First-principles data

Formula	System	Method	Remark	Mean energy of the lowest Ta d level in the conduction band (above the valence band edge) [eV]	Bottom of the lowest Ta d level in the conduction band (above the valence band edge) [eV]	Top of the lowest Ta d level in the conduction band (above the valence band edge) [eV]	Filling of the lowest Ta d level in the conduction band [%]	Share on Ta of the lowest Ta d level in the conduction band [%]
SnO2 (tetragonal, P42/mnm) with 2.08% Ta occupancy of the Sn site (5.7×10²⁰ cm⁻³)	regularly spaced neutral dopants, constrained to the pristine r2SCAN cell, no SO coupling	TASK on r2SCAN geometries	not checked against measurements	3.93	3.90	4.02	0.0	61